Computed values

Compound & System & Method & Remark & Result \\
\hline
dried amorphous SiO2, with strained, exposed Si and 1.4 free OH per nm² & surface Si atom (bonded to 4 O, and to O of the adsorbate; 1.5 Å below the adsorbate-free surface's top heavy atom) beside intact adsorbed Si(OEt)4, coverage 0.69 per nm² & HSE06 ΔSCF on r²SCAN+rVV10 geometries & its lab check passed, but had no case like this; one small patch, and a learned potential made the glass; the surface is metastable, as it has a lower form; at best metastable, as a reacted form is lower & core-level Si 2p3/2 binding energy (from the vacuum level of the adsorbate-free surface, calibrated to one measured line) 109.52 eV; core-level Si 2p3/2 binding-energy shift (relative to the substrate's own line) 0.67 eV \\
bare β-Si3N4(0001) & surface Si atom (bonded to 3 N and H; 0.4 Å below the adsorbate-free surface's top heavy atom) beside intact adsorbed SiH3(NiPr2), coverage 0.67 per nm² & PBEsol ΔSCF on r²SCAN+rVV10 geometries & its lab check passed, but had no case like this; the surface is metastable, as it has a lower form; at best metastable, as a reacted form is lower & core-level Si 2p3/2 binding energy (from the vacuum level of the adsorbate-free surface, calibrated to one measured line) 106.86 eV; core-level Si 2p3/2 binding-energy shift (relative to the substrate's own line) 0.13 eV \\
non-crystalline HfO₂ carrying 6.7 OH per nm² of surface & Si atom (bonded to 4 Br, and to 2 O of the surface) of intact adsorbed SiBr4, coverage 0.84 × 10¹⁴ cm⁻² & PBEsol ΔSCF on r²SCAN+rVV10 geometries & its lab check passed, but had no case like this; one small patch, and a learned potential made the glass; at best metastable, as a reacted form is lower & core-level Si 2p3/2 binding energy (from the vacuum level of the adsorbate-free surface, calibrated to one measured line) 107.22 eV \\
hydroxylated wurtzite ZnO(101̄0) with 3.0 terminal OH, 3.0 bridging OH and 3.0 H₂O per nm² & Si atom (in Cl5Si2; bonded to 2 Cl and Si, and to O of the surface) of the adsorbed product of the step O-H* + Si2Cl6 → O-Si(SiCl3)Cl2* + HCl (SiCl3 = trichlorosilyl), coverage 0.75 × 10¹⁴ cm⁻² & r²SCAN ΔSCF on r²SCAN+rVV10 geometries & its lab check passed, but had no case like this; the product may have lower forms & core-level Si 2p3/2 binding energy (from the vacuum level of the adsorbate-free surface, calibrated to one measured line) 107.03 eV \\
Si0.5Ge0.5(100)-(2×1), with one Cl on each dimer atom & surface Si atom (bonded to 2 Si and Ge, and to O of the adsorbate; 3.4 Å below the adsorbate-free surface's top heavy atom) beside reacted N2O (split into N2 (with no bond to the surface) and O (on Si)), coverage 0.82 per nm² & HSE06 ΔSCF on r²SCAN+rVV10 geometries & one random arrangement of the alloy; other products may be lower & core-level Si 2p3/2 binding energy (from the vacuum level of the adsorbate-free surface, calibrated to one measured line) 106.16 eV; core-level Si 2p3/2 binding-energy shift (relative to the substrate's own line) 0.72 eV \\
hydroxylated α-Al₂O₃(0001) termination with 15.3 μ-OH/nm² & Si atom (in a molecule with no bond to the surface; bonded to O and 3 C) of intact adsorbed SiMe3(OMe), coverage 0.73 × 10¹⁴ cm⁻² & PBEsol ΔSCF on r²SCAN+rVV10 geometries & its lab check passed, but had no case like this & core-level Si 2p3/2 binding energy (from the vacuum level of the adsorbate-free surface, calibrated to one measured line) 105.72 eV \\
bare GaN(101̄0) surface & Si atom (bonded to 2 H and 2 I) of intact adsorbed SiH2I2, coverage 1.01 × 10¹⁴ cm⁻² & r²SCAN ΔSCF on r²SCAN+rVV10 geometries & its lab check passed, but had no case like this; at best metastable, as a reacted form is lower; less sure, as electrons probably drifted into a level that the hole pulls down & core-level Si 2p3/2 binding energy (from the vacuum level of the adsorbate-free surface, calibrated to one measured line) 107.53 eV \\
Si(100)-(2×1), with one NH2 and one H on each dimer, and every NH2 on the same side of the row & surface Si atom (bonded to N and 2 Si, and to N of the adsorbate; 1.2 Å below the adsorbate-free surface's top heavy atom) beside reacted NF3 (split into N (on Si) and 3 × F (on Si)), coverage 0.85 per nm² & r²SCAN ΔSCF on r²SCAN+rVV10 geometries & other products may be lower & core-level Si 2p3/2 binding energy (from the vacuum level of the adsorbate-free surface, calibrated to one measured line) 104.52 eV; core-level Si 2p3/2 binding-energy shift (relative to the substrate's own line) 1.27 eV; initial-state part of the Si 2p3/2 shift (relative to the substrate's own line) 0.64 eV; final-state (screening) part of the Si 2p3/2 shift (relative to the substrate's own line) 0.63 eV \\
a-Si₂N₂O terminated by NH₂ (1.7 nm⁻²), OH (3.4 nm⁻²) and NH (3.4 nm⁻²) & surface Si atom (bonded to O and 2 N, and to O of the adsorbate; 1.9 Å below the adsorbate-free surface's top heavy atom) beside adsorbed atomic O, coverage 0.85 × 10¹⁴ cm⁻² & HSE06 ΔSCF on r²SCAN+rVV10 geometries & its lab check passed, but had no case like this; one small patch, and a learned potential made the glass; the surface is metastable, as it has a lower form; a bond of the surface opens & core-level Si 2p3/2 binding energy (from the vacuum level of the adsorbate-free surface, calibrated to one measured line) 106.97 eV; core-level Si 2p3/2 binding-energy shift (relative to the substrate's own line) 0.27 eV \\
bare W(110) & Si atom (in SiH; bonded to H, and to 3 W of the surface) of the adsorbed product of the step SiH3(NiPr2) → SiH3* + NiPr2*, coverage 0.88 per nm² & RPBE ΔSCF on r²SCAN+rVV10 geometries & its lab check passed, but had no case like this; the product may have lower forms & core-level Si 2p3/2 binding energy (from the Fermi level, calibrated to one measured line) 99.77 eV \\
hydroxylated anatase TiO₂(001) at a terminal OH coverage of 4.7 nm⁻² & Si atom (in Cl3Si; bonded to 3 Cl, and to O of the surface) of the adsorbed product of the step O-H* + SiCl4 → O-SiCl3* + HCl, coverage 0.78 × 10¹⁴ cm⁻² & r²SCAN ΔSCF on r²SCAN+rVV10 geometries & its lab check passed, but had no case like this; the real surface's full reconstruction is left out; the product may have lower forms & core-level Si 2p3/2 binding energy (from the vacuum level of the adsorbate-free surface, calibrated to one measured line) 108.75 eV \\
clean C54-TiSi₂(001) slab & Si atom (in CH3Cl2Si; bonded to C and 2 Cl, and to Si of the surface) of reacted SiMeCl3 (split into CH3Cl2Si (on Si and Ti) and Cl (on Ti)), coverage 0.64 × 10¹⁴ cm⁻² & PBEsol ΔSCF on r²SCAN+rVV10 geometries & its lab check passed, but had no case like this; the thin slab distorts; the surface is metastable, as it has a lower form; other products may be lower & core-level Si 2p3/2 binding energy (from the Fermi level, calibrated to one measured line) 101.64 eV; core-level Si 2p3/2 binding-energy shift (relative to the substrate's own line) 2.48 eV \\
clean (010) face of orthorhombic NiSi (Pnma, shortest axis b) & surface Si atom (bonded to 4 Ni and Si, and to C of the adsorbate; level with the adsorbate-free surface's top heavy atom) beside intact adsorbed Ru(EtCp)2, coverage 0.44 × 10¹⁴ cm⁻² & RPBE ΔSCF on r²SCAN+rVV10 geometries & its lab check passed, but had no case like this; the thin slab distorts; the surface is metastable, as it has a lower form; partly dissociated, with a bond stretched by over 18% & core-level Si 2p3/2 binding energy (from the Fermi level, calibrated to one measured line) 99.53 eV; core-level Si 2p3/2 binding-energy shift (relative to the substrate's own line) -0.15 eV \\
bare GaAs(110) surface & Si atom (in SiH3; bonded to 3 H, and to As of the surface) of the adsorbed product of the step SiH3(NiPr2) → SiH3* + NiPr2*, coverage 0.74 × 10¹⁴ cm⁻² & HSE06 ΔSCF on r²SCAN+rVV10 geometries & its lab check passed, but had no case like this; the product may have lower forms & core-level Si 2p3/2 binding energy (from the vacuum level of the adsorbate-free surface, calibrated to one measured line) 105.46 eV \\
adsorbate-free Ru (0001) facet & Si atom (bonded to 2 H and 2 N) of intact adsorbed SiH2(NEt2)2, coverage 0.63 × 10¹⁴ cm⁻² & PBEsol ΔSCF on r²SCAN+rVV10 geometries & its lab check passed, but had no case like this; at best metastable, as a reacted form is lower; a charge-transfer final state, so the main line may lie higher & core-level Si 2p3/2 binding energy (from the Fermi level, calibrated to one measured line) 100.97 eV \\
bare Cu2O(111) & Si atom (in H8NSi3; bonded to 3 H and N, and to Cu of the surface) of reacted trisilylamine (split into H8NSi3 (on Cu and O) and H (on Cu)), coverage 0.81 per nm² & r²SCAN ΔSCF on r²SCAN+rVV10 geometries & its lab check passed, but had no case like this; another termination may be more stable; the surface is metastable, as it has a lower form; other products may be lower & core-level Si 2p3/2 binding energy (from the vacuum level of the adsorbate-free surface, calibrated to one measured line) 106.66 eV \\
Ge(100)-(2×1) with one OH and one H coadsorbed on each dimer in a non-alternating arrangement along the row & Si atom (in C4H13N2Si; bonded to H and 2 N, and to O of the surface) of the adsorbed product of the step O-H* + SiH(NMe2)3 → O-SiH(NMe2)2* + HNMe2, coverage 0.78 × 10¹⁴ cm⁻² & r²SCAN ΔSCF on r²SCAN+rVV10 geometries & its lab check passed, but had no case like this; the product may have lower forms & core-level Si 2p3/2 binding energy (from the vacuum level of the adsorbate-free surface, calibrated to one measured line) 105.74 eV \\
bare AlN(101̄0) surface & Si atom (in H7NSi3; bonded to 2 H and N, and to N of the surface; one of 2 alike) of reacted trisilylamine (split into H7NSi3 (on N) and 2 × H (on Al)), coverage 1.08 × 10¹⁴ cm⁻² & HSE06 ΔSCF on r²SCAN+rVV10 geometries & its lab check passed, but had no case like this; other products may be lower & core-level Si 2p3/2 binding energy (from the vacuum level of the adsorbate-free surface, calibrated to one measured line) 106.61 eV \\
adsorbate-free Al (111) facet & Si atom (in SiH2; bonded to 2 H, and to 3 Al of the surface) of the adsorbed product of the step SiH2Cl* → SiH2* + Cl* (earlier: SiH2Cl2 dissociates at its bond to Cl), coverage 0.91 × 10¹⁴ cm⁻² & RPBE ΔSCF on r²SCAN+rVV10 geometries & its lab check passed, but had no case like this; the product may have lower forms & core-level Si 2p3/2 binding energy (from the Fermi level, calibrated to one measured line) 99.32 eV \\